First-principles data

At the ωB97M-V//ωB97X-D3(BJ) level, the gas-phase dissociative ionization e⁻ + Rh(Me-amd)(cod) → Rh(Me-amd) + cod⁺ + 2 e⁻ (Me-amd: N,N'-dimethylacetamidinato, cod: 1,5-cyclooctadiene) (remark: not checked against measurements; a ground state's spin is unsure) shows a 0 K thermochemical threshold energy of 12.08 eV.
According to harmonic transition-state theory on optB88-vdW//rev-vdW-DF2, the splitting of adsorbed SiN into nitrogen and silicon adatoms on the nickel-terminated (100) face of delta-phase Ni₂Si (axes chosen so that b < a < c) (remark: the same calculation in rev-vdW-DF2 missed its lab check on barriers) has a decadic logarithm of the forward rate coefficient in s⁻¹ at 200 °C of 2.0, a decadic logarithm of the forward rate coefficient in s⁻¹ at 300 °C of 3.8 and a decadic logarithm of the forward rate coefficient in s⁻¹ at 400 °C of 5.2.
At the transition-state theory on optB88-vdW//r2SCAN+rVV10 level, aniline adsorbed on adsorbate-free amorphous Al₂O₃ (cell footprint 1.11 nm²) (remark: not checked against measurements; one patch of a glass that a learned potential made) shows an activation energy for molecular desorption from the Arrhenius equation at 250 °C of 1.68 eV, a log10 of the molecular desorption rate constant in s⁻¹ at 150 °C of -2.1, a log10 of the molecular desorption rate constant in s⁻¹ at 250 °C of 1.8, a log10 of the molecular desorption rate constant in s⁻¹ at 350 °C of 4.4 and a log10 of the molecular desorption rate constant in s⁻¹ at 450 °C of 6.2.
At the rev-vdW-DF2//r2SCAN+rVV10 level, HfCp(NMe2)3 adsorbed on chlorinated rutile TiO2(110), with 2.6 terminal Cl and 2.6 bridging Cl per nm² (undissociated, 0.87 molecules/nm²) (remark: not checked against measurements; the gap nearly closes, so it's sensitive to the cell and method; depends on the slab's thickness) shows an adsorption energy, negative when adsorption is favourable of -1.19 eV.
At the DFT-HSE06 level, N_O in ordered Hf₀.₅Zr₀.₅O₂ (P2₁) (ordered alloy, lattice site 2a, coordination shell Zr ×2, Hf ×1, O ×1 at avg. 2.21 Å) (remark: not checked against measurements) shows a zero-phonon line energy E_ZPL for capture of an electron by the defect with charge 0 of 3.55 eV, a Franck–Condon shift for electron capture at charge 0 of 1.21 eV, a mean phonon energy ħω for electron capture at q = 0 of 54 meV, a lower limit on the Huang–Rhys factor for electron capture by a center of charge 0 of 22.2, a classical energy barrier to non-radiative electron capture by the defect in charge state 0 of 1.13 eV and a peak photon energy emitted if electron capture by the 0 charge state is radiative of 2.34 eV.
At the DFT-r2SCAN level, interstitial O in amorphous In-Ga-Zn oxide (In:Ga:Zn = 5:1:3) (charge -2, as an oxide ion, with O bonded to Ga at 2.02 Å, Zn at 2.03 Å, Zn at 2.13 Å, In at 2.16 Å) (remark: a learned potential made the glass) shows a highest harmonic vibrational frequency of the defect atoms (host fixed) of 531 cm^-1 and an atoms-in-molecules (AIM) charge on that oxygen atom of -1.29 e.
According to LC-ωPBE-D3(BJ)/SMD//B3LYP-D4, the aqueous cleavage of the Si-O bond of SiF3-OSi(OSiH3)3 (a cluster model of SiO2) by F⁻ (3 further explicit waters, etchant at 1 mol/L, associative path) (remark: this method missed its lab check) has a free energy of the pre-reaction complex with respect to the isolated reactants at 25 °C of 41.6 kJ mol⁻¹, a free energy of intermediate 1 (adduct) at 25 °C with respect to the separated reactants of -31.1 kJ mol⁻¹, a ΔG‡(TS2) with respect to the separated reactants for Si–O bond formation at 25 °C of -13.4 kJ mol⁻¹, a G(INT2, adduct) − G(separated reactants) at 25 °C of -34.4 kJ mol⁻¹, a ΔG(TS3, 3 H transfers) vs. separated reactants at 25 °C of 1.3 kJ mol⁻¹ and a ΔG(INT3, adduct) vs. separated reactants at 25 °C of -4.8 kJ mol⁻¹.
At the r2SCAN-D4//ωB97X-D3(BJ) level, gaseous SiMe2(NMe2)2 (name: bis(dimethylamino)dimethylsilane) (remark: not checked against measurements) shows a first vertical ionization energy of 7.30 eV and an adiabatic ionization potential of 6.81 eV.
According to HSE06 ΔSCF on r2SCAN+rVV10 geometries, a C atom (in a molecule with no bond to the surface; bonded to 4 C; one of 2 alike) of intact adsorbed 2,2,6,6-tetramethyl-3,5-heptanedione (enol) on low-cristobalite SiO₂ (101) facet terminated by single silanols at 4.9/nm² (surface coverage 0.61 nm⁻²) (remark: not checked against measurements) has a core-level C 1s binding-energy shift (relative to C bonded to 4 C in gaseous Hthd, 1.53, 1.53, 1.54 and 1.54 Å from its heavy neighbours) of 0.32 eV.
At the LAK on r2SCAN geometries level, an H atom (neighbours Zn at 1.59 Å (which has 3 O), Zn at 1.68 Å (3 O); nearest O at 2.51 and 2.57 Å) at an O vacancy holding one H (charge 0; as H on metal; the missing O was bonded to 2 In and 2 Zn; nearest metals Zn at 1.7 Å, Zn at 1.7 Å, In at 2.7 Å, Ga at 3.0 Å and In at 3.2 Å) in a-InGaZnO₄ (cooling rate 270 K/ps) (remark: not checked against measurements; a learned potential made the glass; the structure isn't a minimum in HSE06; it may ionize in a larger cell; this form is never the stable one in HSE06) shows a ¹H isotropic hyperfine coupling constant of 8.9 MHz, a ¹H hyperfine coupling tensor principal component (smallest in magnitude) of 7.5 MHz, an intermediate-magnitude principal value of the ¹H hyperfine tensor of 8.3 MHz and a largest-magnitude principal value of the ¹H hyperfine tensor of 10.8 MHz.
According to DD-r2SCAN, Feᵢ in 4H-carborundum (P6₃mc) (net spin moment: 0 μB for charge +2, 1 μB for charge +1, metastable defect configuration for charge +1) (remark: a lower electronic state was found; such values missed their lab check) has an Eem for electron capture at q = +2 (vertical, if radiative) of 1.78 eV, a vertical photoionisation energy for electron release from charge state +1 of 2.63 eV, a vertical emission energy for radiative hole capture at charge state +1 of 0.88 eV and a vertical optical transition energy for hole ionization at q = +2 of 1.72 eV.
According to r2SCAN + Boltzmann transport with a constant mean free path, Pu2C3-type diyttrium tricarbide (DFT-r2SCAN optimised crystal structure) (remark: this method missed its lab check; the bands' parts of the mean Hall coefficient nearly cancel, so unequal scattering could change even its sign) has a 295 K ordinary Hall coeff. (low field, − for electrons, + for holes) of 12.1 ×10⁻¹⁰ m³/C.
According to HSE06+D3(BJ)//r2SCAN+rVV10, Cu_6 on clean InP(110) (minimum-energy configuration found, non-reacted with the surface) (remark: the same calculation in r2SCAN+rVV10 missed its lab check; may include a change of the surface itself; an atom lies within the surface; rests on an intact structure that is metastable against reacting with the surface; the program warned about an electronic state) has an energy released per atom on forming the adsorbed cluster from free gas-phase atoms (positive if exothermic) of 2.85 eV and an E_4 + E_2 − EN (adsorbed clusters, N the total number of atoms) of -0.25 eV.
At the HSE06 ΔSCF on r2SCAN+rVV10 geometries level, a C atom (in C2H3O2; bonded to 3 H and C) of reacted acetic acid (split into C2H3O2 (on La) and H (on O)) on clean (0001) surface of hexagonal La₂O₃ (surface coverage 0.83 nm⁻²) (remark: not checked against measurements; other products may be lower; a little less sure, as it converged slowly) shows a BE(C 1s) − BE(C 1s, C bonded to 3 H and C in AcOH gas) of -1.37 eV.
At the DFT-r2SCAN level, Naᵢ in ordered Sc₀.₁₂₅Al₀.₈₇₅N (Cm) (ordered alloy) (remark: a lower state may be missing) shows an unpaired-spin count for q = +1 of 0.0 and an unpaired-spin count for q = 0 of 1.
According to PBEsol on r2SCAN geometries, Al on Ru's site in amorphous Ru37Ta37N26 (mean over sites) (remark: not checked against measurements; a learned potential made the glass; only 2 sites gave a value) has a substitutional formation energy referenced to bulk Al and bulk Ru of -0.55 eV.
At the r2SCAN+rVV10 level, AlMe2Cl adsorbed on bare NiSi(010), in the setting Pnma, whose b is the shortest axis (coverage 0.89 per nm², reacted: split into AlCH3Cl (on Ni and Si) and CH3 (on Si), 1 Al-C bond opened) (remark: not checked against measurements; the thin slab distorts; counts from the monomer, though the vapour can be largely dimers; the surface is metastable, as it has a lower form; other products may be lower) shows a reactive adsorption energy from the gas (negative if exothermic) of -2.53 eV.
According to rev-vdW-DF2, WS₂ (4 ML, layer sequence AbA BcB CbC BaB) (stacking written from the bottom layer up, anion sites capitalized) (remark: not checked against measurements) has a site-averaged electrostatic potential difference φ_2 − φ_1 (layers indexed bottom to top) of -52.3 mV, a site-averaged electrostatic potential difference φ_3 − φ_2 (layers indexed bottom to top) of -0.6 mV and a site-averaged electrostatic potential difference φ_4 − φ_3 (layers indexed bottom to top) of -68.3 mV.
According to PBE0-D3(BJ)//ωB97X-D3(BJ), the gas-phase dissociative electron attachment e⁻ + Co(allyl)(CO) → Co(CO) + allyl⁻ (remark: not checked against measurements) has a 0 K thermochemical threshold energy of 2.28 eV.
At the DFT-PBEsol level, the band of the N-H stretch of weakly hydrogen-bonded NH bonded to two Si (9 modes per cell) on β-Si₃N₄(0001) covered with NH₂ (6.0 nm⁻²) and NH (6.0 nm⁻²) (cell covering 1.5 square nanometres) shows a mean bond length ⟨r⟩ of the stretching bonds of 1.040 Å.
At the DFT-HSE06 level, Cu_C in carbon (C) (Fd3̄m) (charge -2, spin 1/2, about Cs symmetry, nucleus: C with 4 C at 1.52 to 1.55 Å, 3.88 Å from the atom with the most spin) shows a ¹³C hyperfine A-tensor eigenvalue closest to zero of 7.38 MHz, an intermediate-magnitude principal value of the ¹³C hyperfine tensor of 7.53 MHz, a largest-magnitude principal value of the ¹³C hyperfine tensor of 10.4 MHz and a core polarisation term of the ¹³C isotropic HFCC of -0.68 MHz.
According to PBE0-D3(BJ)//ωB97X-D3(BJ), gaseous RhHCl (name: chlorohydridorhodium) (remark: not checked against measurements) has a first vertical ionization energy of 9.27 eV, an adiabatic ionization energy (rearranged cation) of 8.02 eV, a vertical electron affinity of 1.50 eV and an adiabatic electron affinity Eea of 2.18 eV.
According to DD-PBE0 on r2SCAN+rVV10 geometries, a periodically repeated stack of (001)-oriented TiO₂ and SnO₂ layers on a common anatase lattice (2 and 2 cation planes in turn, stress-free, space group Pmma) (remark: not checked against measurements) has a computed band gap of 3.84 eV.
According to PBEsol + Landauer transport, Mn at the (10-13)[1-210] symmetric tilt grain boundary in hcp Ru (substituting for Ru, 1.5 solute atoms per nm²) (remark: the same calculation in r2SCAN missed its lab check on pure metals' clean boundaries; the functionals differ widely on the added resistance; what a magnetic solute adds depends strongly on the functional; may not be converged) has a solute contribution to the specific grain boundary resistance of 0.022 fΩ m², a Sharvin-corrected specific resistance of 0.342 fΩ m², an electron reflection coefficient R (mean) of 37.5 % and a Landauer conductance per unit cross-sectional area of 1.095 ×10¹⁵ S/m².